DFT results

Si₂GeSn (Pmma, No. 51), As-for-Sn substitution (AsSn), 25% As; r²SCAN+rVV10 (remark: doubtful); mean density of states in a window of roughly ±0.4 eV centred on E_F: 0.218 states/eV per atom
hexagonal WC (P6̄m2, No. 187), Hf-for-W substitution (HfW), 1 in 18; PBE; mean density of states in a window of roughly ±0.4 eV centred on E_F: 0.234 states/eV per atom
AuLiGa (F4̄3m, No. 216); WC; mean density of states in a window of roughly ±0.4 eV centred on E_F: 0.420 states/eV per atom
Nb₂VCN₂ (I4/mmm, No. 139); LAK; mean density of states in a window of roughly ±0.4 eV centred on E_F: 0.490 states/eV per atom